Computed values

[rev-vdW-DF2] CdCl2-type CoCl2 (R-3m), -1.5% biaxial strain in the (0001) plane: net spin moment = 1.00 Bohr magnetons per atom
[r2SCAN] rocksalt GdN, pressure: 4 GPa: net spin moment = 3.50 Bohr magnetons per atom [experiment: GdN (Fm-3m) at ambient pressure: saturation moment per atom 3.5 μB]